Computed values

The initial uptake of bis(ethylcyclopentadienyl)ruthenium with no inhibitor on Ru(0001), with a quarter layer of O in hcp hollows (2×2) versus methylated amorphous SiO2 (a model of SiOCH), with 2.8 Si-CH3 and 1.4 OH per nm² (precursor supplied at 10 Pa) was studied in transition-state theory on r²SCAN+rVV10 (no better than guessing on published processes) (remark: this method missed its lab check on sticking probabilities; first steps on ideal surfaces, not a film's selectivity; one patch of a glass that a learned potential made; the limits are for a further step that takes 1 s or no time; the slab may have a lower form; this approach missed its lab check on selectivity; uptake on O-covered Ru may be too high; uptake on SiOCH may be too high), where its lower limit of log10 of the uptake rate on O-covered Ru over that on SiOCH (150 °C) equals 18.8 and its upper limit of log10 of the uptake rate on O-covered Ru over that on SiOCH (150 °C) equals 22.8.